[DD-PBE0 on HSE06 geometries] diamond cubic elemental silicon, substitutional gold paired with substitutional aluminum, charge +1, spin 1/2, about Cs symmetry, nucleus: Si with 4 Si at 2.33 to 2.36 Å, 6.17 Å from the atom with the most spin, mean of 2 alike (remark: the isotropic part lacks core polarization): ²⁹Si Fermi contact term = -6.10 MHz, ²⁹Si anisotropic HFCC A_aniso (A∥ = A_iso + 2A_aniso) = -3.77 MHz